Ga3As2Sb (space group Imm2, orthorhombic), constrained to the In3As2Sb lattice
functional: PBE
mean distance to the nearest neighbour: 2.697 Å
mean distance from the Ga site to its 4 nearest neighbours: 2.746 Å

BaCaPt3O8 (space group R3m)
functional: HSE06@PBE
calculated band gap: 2.21 eV

rutile VO2 (space group P42/mnm), -1.6% biaxial strain in the (100) plane
functional: PBEsol
net magnetic moment: 0.31 μB per atom

Ta3WC4 (tantalum tungsten carbide) (space group R-3m, rhombohedral), pressure: 20 GPa
functional: WC
density of states within about 0.2 eV of the Fermi level: 0.319 states/eV per atom

IrNiGeSi (space group Pmn21)
functional: PET-OMat-S (machine-learned potential)
bulk modulus: 165 GPa

IrPt3Si4 (iridium platinum silicide) (space group Pm, monoclinic)
functional: PET-OMat-S (machine-learned potential)
shear modulus (Hill average): 78.72 GPa
Young's modulus (Hill average): 207.2 GPa

RbZn2AsSe (space group I-4m2, tetragonal)
functional: r2SCAN
volume: 28.4 Å³ per atom

ordered MnGa0.5Al0.5Pb (space group P4mm, tetragonal)
functional: r2SCAN
density of states within about 0.2 eV of the Fermi level: 0.416 states/eV per atom
spin polarisation near the Fermi level: -31.56 %
largest spin moment on one atom: 3.722 μB